DFT results

amorphous HfO2 bearing 6.7 fluorine atoms per square nanometer, reaction Ru(tmm)(CO)3 → Ru(tmm)(CO)2* + CO (Ru(tmm)(CO)3 = tricarbonyl(trimethylenemethane)ruthenium), cell footprint 1.19 nm², gas pressure set to 10 Pa | transition-state theory on ωB97M-V//r²SCAN+rVV10 (remark: r2SCAN+rVV10 missed its lab check on sticking probabilities; one patch of a glass that a learned potential made; the slab has a lower form) | Arrhenius activation energy of the reaction from the adsorbed state (250 °C): 1.82 eV | log10 of the rate constant of the reaction from the adsorbed state in s⁻¹ (250 °C): -4.8 | log10 of the reverse rate constant in s⁻¹ (250 °C): 10.3 | log10 of the reaction probability per collision (250 °C): -13.0